Computed values

At the PBEsol on HSE06 geometries level, the Cu_La defect in hexagonal lanthanum oxide (charge +1, spin 1/2, about C1 symmetry, nucleus: La with 7 O at 2.34 to 2.82 Å, 2.73 Å from the atom with the most spin) (remark: a lower, rearranged state exists; the isotropic part lacks core polarization) shows a ¹³⁹La isotropic hyperfine coupling constant of -8.88 MHz and a b(¹³⁹La) (A∥ = a_iso + 2b) of -0.61 MHz.
According to DD-PBE0 on HSE06 geometries, La_Al–La_Al in α-alumina (charge +1, spin 1/2, about C1 symmetry, nucleus: La with 10 O at 2.15 to 3.01 Å, part of the defect, 4.11 Å from the atom with the most spin) (remark: the isotropic part lacks core polarization) has a ¹³⁹La isotropic hyperfine coupling constant of 55.5 MHz and a b(¹³⁹La) (A∥ = a_iso + 2b) of 47.7 MHz.